First-principles data

bixbyite Y₂O₃, pair made of Y-site Ca and Y-site Si (CaY–SiY) | PBE0 (remark: the host may rearrange around Ca_Y–Si_Y(+2)) | E_bind for (Ca_Y-Si_Y)²⁺ formed from Ca_Y⁰ + Si_Y²⁺ (> 0 is attractive): 0.92 eV
GaInZnO₄ (space group R3m), In-site Ba (BaIn) | r²SCAN with HSE06 band edges (remark: further charges may be stable) | luminescence band width at 300 K for capture of an electron by the defect with charge 0: 0.51 eV
SrTeO3 (space group P21/c), (001) surface, ending in O over Sr, from the bulk band edges | HSE06 | IP: 5.88 eV
AlAs, diffusion of interstitial O, charge state 0 | r²SCAN (remark: The program warned of excitonic_instability at the lowest form or on the highest hop, so an electronic state may not be the lowest) | migration barrier in all three dimensions: 1.38 eV